## Na$_{2}$AgPO$_{4}$ (100) surface [I-42m], 7.2 Å film
DFT-PBEsol results
surface formation energy: 0.84 J/m2

## CaIrGa$_{6}$ [P4/mmm]
SevenNet-0 (machine-learned potential) results
average volume per atom: 19.3 Å3/atom

## BeZn$_{2}$S$_{3}$ [Imm2]
DFT-PBEsol results
lowest Γ-point phonon frequency excluding acoustic modes (imaginary reported as negative): 91.40 cm^-1

## Ag$_{7}$Al$_{3}$ [P-1]
PET-MAD-S 1.6 (machine-learned potential) results
lowest Γ-point phonon frequency excluding acoustic modes (imaginary reported as negative): 43.53 cm^-1